First-principles data

Q: What does r²SCAN ΔSCF on r²SCAN+rVV10 geometries give for a Sn atom (bonded to 4 Cl, and to 2 O of the surface) of intact adsorbed SnCl4 on amorphous HfO2 with 6.7 OH per nm² (coverage 0.84 per nm²) (remark: its lab check passed, but had no case like this; one small patch, and a learned potential made the glass; its calibration, in a metal, may not carry over)?
A: The core-level Sn 3d5/2 binding energy (from the vacuum level of the adsorbate-free surface, calibrated to one measured line) is 491.97 eV.

Q: What does r²SCAN ΔSCF on r²SCAN+rVV10 geometries give for a Sn atom (in C5H15N2O3Sn; bonded to O and 2 N, and to O of the surface) of the adsorbed product of the step O-SnMe(NMe2)2* + O3 → O-Sn(NMe2)2(OOOMe)* (earlier: SnMe(NMe2)3 binds at O-H and loses NMe2 as HNMe2) on (101) surface of α-cristobalite SiO₂ with a single-silanol density of 4.9 nm⁻² (coverage 0.61 × 10¹⁴ cm⁻²) (remark: its lab check passed, but had no case like this; its calibration, in a metal, may not carry over; the product may have lower forms)?
A: The core-level Sn 3d5/2 binding energy (from the vacuum level of the adsorbate-free surface, calibrated to one measured line) is 493.02 eV.